Calculated properties

According to HSE06 + SOC, holes in Ba2SrTi2O7 (I4/mmm) has a maximum PF/τ at room temperature of 24 ×10¹⁰ W/(m K² s), a maximum PF/τ at 600 K of 41 ×10¹⁰ W/(m K² s) and a maximum PF/τ at 900 K of 53 ×10¹⁰ W/(m K² s). According to r2SCAN + SOC, holes in In₂Te₂S (I4₁md) has a maximum PF/τ at room temperature of 21 ×10¹⁰ W/(m K² s), a maximum PF/τ at 600 K of 51 ×10¹⁰ W/(m K² s) and a maximum PF/τ at 900 K of 70 ×10¹⁰ W/(m K² s). At the HSE06 + SOC level, electrons in MgSn(SO₄)₂ (C2/m) shows a maximum PF/τ at room temperature of 11 ×10¹⁰ W/(m K² s), a maximum PF/τ at 600 K of 20 ×10¹⁰ W/(m K² s) and a maximum PF/τ at 900 K of 21 ×10¹⁰ W/(m K² s). At the HSE06 + SOC level, holes in K2NiF4-type dicalcium germanate (I4/mmm) shows a maximum PF/τ at room temperature of 14 ×10¹⁰ W/(m K² s), a maximum PF/τ at 600 K of 31 ×10¹⁰ W/(m K² s) and a maximum PF/τ at 900 K of 44 ×10¹⁰ W/(m K² s). At the HSE06 + SOC level, holes in CaHgO2 (R-3m) shows a peak thermoelectric power factor per relaxation time at room temperature for a thermopower magnitude of 100 μV/K or more of 10 ×10¹⁰ W/(m K² s). At the HSE06 + SOC level, holes in Mg₂Te₃O₈ (C2/c) shows a maximum PF/τ at room temperature of 17 ×10¹⁰ W/(m K² s), a maximum PF/τ at 600 K of 25 ×10¹⁰ W/(m K² s) and a maximum PF/τ at 900 K of 28 ×10¹⁰ W/(m K² s). According to r2SCAN + SOC, holes in Ca3Ga2As4 (Pnnm) (remark: The undoped crystal's own electrons and holes change the coefficient by 10 μV/K or more up to 10¹⁸ per cm³ at 600 K and up to 10¹⁹ at 900 K, and the second set's often at heavier doping and lower temperature too. Those values, of which some even have their sign reversed, hang on the gap, and on giving electrons and holes the same relaxation time. r2SCAN usually makes a gap too narrow. HSE06 gives these bands a gap of 0.77 eV) has a peak thermoelectric power factor per relaxation time at room temperature for a thermopower magnitude of 100 μV/K or more of 3.2 ×10¹⁰ W/(m K² s), a peak thermoelectric power factor per relaxation time at 600 K for a thermopower magnitude of 100 μV/K or more of 10 ×10¹⁰ W/(m K² s) and a peak thermoelectric power factor per relaxation time at 900 K for a thermopower magnitude of 100 μV/K or more of 22 ×10¹⁰ W/(m K² s). At the r2SCAN + SOC level, holes in yttrium aluminum tungsten oxide (YAlWO₆) (P-31c) shows a maximum PF/τ at room temperature of 21 ×10¹⁰ W/(m K² s), a maximum PF/τ at 600 K of 28 ×10¹⁰ W/(m K² s) and a maximum PF/τ at 900 K of 30 ×10¹⁰ W/(m K² s).